DFT results

With transition-state theory on optB88-vdW//r2SCAN+rVV10 (no better than guessing on published processes), we obtain for the initial uptake of tricarbonyl(trimethylenemethane)ruthenium after the inhibitor N,N-dimethylaniline (100 Pa; a layer with a one-molecule gap in each cell wherever it stays) on bare TiN(100) substrate compared with an amorphous Si3N4 substrate exposing 4.3 NH2 and 4.3 NH sites per nm² (at 10 Pa precursor) (remark: r2SCAN+rVV10 missed its lab check on sticking probabilities; first steps on ideal surfaces, not a film's selectivity; one patch of a glass that a learned potential made; the limits are for a further step that takes 1 s or no time; the slab has a lower form; this approach missed its lab check on selectivity) a lower-bound log₁₀ uptake-rate ratio, TiN(100)/Si3N4, at 150 °C of 5.0, a lower-bound log₁₀ uptake-rate ratio, TiN(100)/Si3N4, at 250 °C of 1.6, a lower-bound log₁₀ uptake-rate ratio, TiN(100)/Si3N4, at 350 °C of -0.8, an upper limit of the common logarithm of the ratio of the uptake rate on the (100) surface of TiN to that on Si3N4 at 150 °C of 11.7, an upper limit of the common logarithm of the ratio of the uptake rate on the (100) surface of TiN to that on Si3N4 at 250 °C of 11.2 and an upper limit of the common logarithm of the ratio of the uptake rate on the (100) surface of TiN to that on Si3N4 at 350 °C of 9.0.